Simulation summary

cubic yttrium oxide, Sn_Y center, Y site surrounded by 6 O atoms averaging 2.28 Å away, m_tot(q = -1) = 0 μB, m_tot(q = -2) = 1 μB | HISS (remark: one charge is never the lowest (negative U); such values missed their lab check) | vertical photoionization energy (electron release from charge -2) 1.93 eV
ordered Hf0.5Zr0.5O2 (space group Pc), S_O center, O site, 2 Hf + 1 Zr neighbours at a mean 2.11 Å, net moment 0 μB at charge +2 and 1 μB at charge +1, metastable form at charge +1 | DFT-r2SCAN (remark: one charge is never the lowest (negative U); the host also self-traps holes; such energies were too low in their lab check) | vertical photoionization energy (hole release from charge +2) 4.18 eV
monoclinic zirconia (space group P21/c), Au_Zr center, total magnetization (μB): 1 for q = 0, 0 for q = -1 | DFT-r2SCAN (remark: one charge is never the lowest (negative U); the host also self-traps holes; such energies were too low in their lab check) | vertical photoionization energy (hole release from charge 0) 1.72 eV
baddeleyite-type hafnium oxide, (Ba_Hf–F_O) defect complex, O site surrounded by 3 Hf atoms averaging 2.08 Å away, m_tot(q = +1) = 0 μB, m_tot(q = 0) = 1 μB | HISS (remark: a lower electronic state was found; one charge is never the lowest (negative U); the host also self-traps holes; such values missed their lab check) | vertical photoionization energy (hole release from charge +1) 6.47 eV
rutile titanium dioxide (space group P42/mnm), Cu_Ti center, total magnetization (μB): 3 for q = 0, 2 for q = -1 | HISS (remark: the same atoms are lower as another defect; depends on the cell's size; the host also self-traps holes; such values missed their lab check) | vertical photoionization energy (hole release from charge 0) 2.14 eV
wurtzite ZnO (space group P63mc), Ru on Zn's site, net spin 5 μB at charge +1 and 4 μB at charge 0 | HISS (remark: such values missed their lab check) | vertical photoionization energy (electron release from charge 0) 1.82 eV | vertical emission energy if radiative (hole capture at charge 0) 1.64 eV | vertical photoionization energy (hole release from charge +1) 3.44 eV
cubic diamond (carbon), (Al_C–H_i) defect complex, total magnetization (μB): 0 for q = 0, 1 for q = -1 | DFT-r2SCAN (remark: the pair isn't bound at some charges; such energies were too low in their lab check) | vertical photoionization energy (electron release from charge -1) 2.29 eV | vertical emission energy if radiative (hole capture at charge -1) 2.07 eV
beta-gallium oxide (space group C2/m), Os_Ga center, Ga site surrounded by 6 O atoms averaging 2.00 Å away, m_tot(q = +1) = 2 μB, m_tot(q = 0) = 1 μB | DFT-r2SCAN (remark: such energies were too low in their lab check) | vertical photoionization energy (electron release from charge 0) 1.13 eV
β-silicon nitride, (Ge_Si–Ge_Si) defect complex, spin state with total moment 1 μB for defect charge -1 and 0 μB for defect charge -2, metastable form of the defect at charge -2 | DFT-r2SCAN (remark: one charge is never the lowest (negative U); such energies were too low in their lab check) | vertical photoionization energy (electron release from charge -2) 2.08 eV | vertical emission energy if radiative (hole capture at charge -2) 2.90 eV
tetragonal strontium titanate (space group I4/mcm), Mo_Ti center, total magnetization (μB): 0 for q = +2, 1 for q = +1 | DFT-r2SCAN (remark: depends on the cell's size; may include a distortion of the host itself; such energies were too low in their lab check) | vertical photoionization energy (electron release from charge +1) 1.07 eV | vertical emission energy if radiative (hole capture at charge +1) 1.23 eV
CuAu-I ordered InGaAs2 (space group P-4m2), Sb on Ga's site, net spin 0 μB at charge +2 and 1 μB at charge +1 | DFT-r2SCAN (remark: such energies were too low in their lab check) | vertical photoionization energy (electron release from charge +1) 0.23 eV | vertical emission energy if radiative (hole capture at charge +1) 0.07 eV
magnesium oxide (MgO) (space group Fm-3m), Hg_Mg center, total magnetization (μB): 1 for q = -1, 0 for q = -2 | DFT-r2SCAN (remark: such energies were too low in their lab check) | vertical photoionization energy (electron release from charge -2) 1.73 eV | vertical emission energy if radiative (hole capture at charge -2) 3.96 eV
alpha-quartz silica, (N_O–F_i) defect complex, total magnetization (μB): 0 for q = 0, 1 for q = -1 | HISS (remark: a lower electronic state was found; such values missed their lab check) | vertical photoionization energy (electron release from charge -1) 7.83 eV | vertical emission energy if radiative (hole capture at charge -1) 1.14 eV
c-indium oxide, Pd_In center, In site surrounded by 6 O atoms averaging 2.18 Å away, m_tot(q = +1) = 0 μB, m_tot(q = 0) = 1 μB | DFT-HSE06 (remark: such energies were too low in their lab check) | vertical photoionization energy (electron release from charge 0) 1.54 eV
wurtzite aluminum nitride, As_Al center, total magnetization (μB): 0 for q = 0, 1 for q = -1 | DD-r2SCAN (remark: one charge is never the lowest (negative U); such values missed their lab check) | vertical photoionization energy (electron release from charge -1) 3.23 eV | vertical emission energy if radiative (hole capture at charge -1) 3.41 eV
zinc-blende Si0.5Ge0.5 (space group F-43m), (P_Si–V_Ge) defect complex, ordered alloy, total magnetic moment 0 μB for q = -1 and 1 μB for q = -2 | HISS (remark: the same atoms are lower as another defect; a lower electronic state was found; such values missed their lab check) | vertical photoionization energy (electron release from charge -2) 0.36 eV | vertical emission energy if radiative (hole capture at charge -2) 0.99 eV